DFT results

| Compound | Case | Theory | Remark | Energy relative to the preferred form with site symmetry m [eV] | Mean nearest-neighbor distance of Cl [Å] | Shortest nearest-neighbor distance of Cl [Å] | Longest nearest-neighbor distance of Cl [Å] | Displacement of Cl from the lattice site [Å] |
|---|---|---|---|---|---|---|---|---|
| Cl-substituted anatase TiO2 (I41/amd) ([Cl] = 1.8×10²¹ cm⁻³, 3.12% of O sites) | periodic array of neutral dopants, at the undoped r2SCAN lattice, a competing form, site symmetry mm2 | r2SCAN | not checked against measurements | 0.48 | 2.279 | 2.171 | 2.496 | 0.38 |